Calculated properties

[r2SCAN on HSE06 geometries] hafnon (hafnium silicate), Co_Hf, charge -3, spin 1, about C2v symmetry, nucleus: Si with 4 O at 1.60 to 1.64 Å, 3.48 Å from the atom with the most spin, mean of 2 alike: site spin magnetisation (Voronoi-cell integration) = 0.001 electrons
[G0W0@ωB97X-D3(BJ)//ωB97X-D3(BJ)] gaseous Hf(NMe2)2(NEtMe), name: bis(dimethylamido)(ethylmethylamido)hafnium (remark: not checked against measurements): ionisation energy of occupied level 7, counted from the highest, degenerate levels grouped = 13.0 eV, ionisation energy of occupied level 8, counted from the highest, degenerate levels grouped = 13.8 eV, ionisation energy of occupied level 9, counted from the highest, degenerate levels grouped = 13.8 eV, ionisation energy of occupied level 10, counted from the highest, degenerate levels grouped = 14.7 eV, ionisation energy of occupied level 11, counted from the highest, degenerate levels grouped = 15.0 eV, ionisation energy of occupied level 12, counted from the highest, degenerate levels grouped = 15.3 eV
[optB88-vdW//rev-vdW-DF2] scission of surface-bound SiHCH3 into surface-bound CH3 and SiH on the Co/Si termination of CoSi2(110) (remark: not checked against measurements): ΔE of reaction with adsorbates at infinite separation = -0.01 eV
[HSE06] α-Al2O3 (R-3c), Ru on Al's site, charge +1, spin 1, about C1 symmetry, nucleus: O with 3 Al at 1.88 to 2.05 Å and 1 Ru at 1.99 Å, 1.99 Å from the atom with the most spin: oxygen-17 hyperfine interaction tensor eigenvalue closest to zero = 1.23 MHz, principal component of A(¹⁷O) with the second-largest magnitude = 2.98 MHz, ¹⁷O principal hyperfine coupling constant (largest in magnitude) = -9.15 MHz, A_iso^core(¹⁷O) = 1.51 MHz